## HfZrTiN₃ (P3m1), +2.25% biaxial strain in the (0001) plane
AM05 results
density of states within about 0.2 eV of the Fermi level: 0.346 states/eV per atom

## TiNbCN (P4/mmm), on the lattice of ZrNbCN
DFT-r2SCAN results
density of states within about 0.2 eV of the Fermi level: 0.425 states/eV per atom
mean Fermi velocity: 6.799 10⁵ m/s

## HfAl (P4/mmm), on the lattice of TiAl
DFT-r2SCAN results
density of states within about 0.2 eV of the Fermi level: 0.623 states/eV per atom
mean Fermi velocity: 5.919 10⁵ m/s
shear modulus (Hill average): 93.80 GPa
Young's modulus (Hill average): 242.8 GPa
elastic constant C11: 315.5 GPa
elastic constant C12: 132.7 GPa

## ZrS (zirconium monosulfide) (P4/nmm)
DFT-PBE results
density of states within about 0.2 eV of the Fermi level: 0.638 states/eV per atom
mean Fermi velocity: 5.097 10⁵ m/s
Drude plasma energy (mean over directions): 5.904 eV
Drude plasma energy (in the basal plane): 6.938 eV
Drude plasma energy (along c): 2.881 eV
resistivity times mean free path, ρλ (mean over directions): 9.029 10⁻¹⁶ Ω m²

## rocksalt niobium nitride
DFT-r2SCAN results
density of states within about 0.2 eV of the Fermi level: 0.502 states/eV per atom
mean Fermi velocity: 8.245 10⁵ m/s

## hcp magnesium (P6₃/mmc), at 4 GPa
DFT-r2SCAN results
density of states within about 0.2 eV of the Fermi level: 0.360 states/eV per atom
melting point: 1331 K
expt.: Mg (P63/mmc) at ambient pressure: melting point 649 °C (99.7% purity)

## TiNbCu₄ (Amm2)
DFT-r2SCAN results
density of states within about 0.2 eV of the Fermi level: 0.530 states/eV per atom

## A15 trichromium silicide, +2% biaxial strain in the (110) plane, other dimensions held
DFT-r2SCAN results
density of states within about 0.2 eV of the Fermi level: 0.686 states/eV per atom
energy relative to the unstrained cell: 17.46 meV/atom
mean in-plane stress, positive in tension: 11.81 GPa